Simulation summary

Within HSE, Os_{Mg} in periclase (magnesia) (charge +1, spin 1/2, about D4h symmetry, nucleus: Mg with 6 O at 2.07 to 2.13 Å, 3.02 Å from the atom with the most spin, mean of 4 alike) (remark: the isotropic part lacks core polarization) is found to have a ²⁵Mg A-tensor eigenvalue closest to zero of -1.17 MHz, a ²⁵Mg HFC principal component A_ii (middle in magnitude) of -1.19 MHz and a ²⁵Mg HFC principal component A_ii (largest in magnitude) of -1.72 MHz.